BaCa2Zn3O3S3 (R3) by LC-ωPBE → calculated band gap 8.9 eV
CuBC4N4 (P-43m) by TPSS → calculated band gap 3.3 eV
Ba2InSi3 (Cm), on the lattice of Ba2InGa3 by HSEsol → calculated band gap 0.0 eV
Ag3AlGa2O6 (C2/m, #12) by HSE → calculated band gap 1.8 eV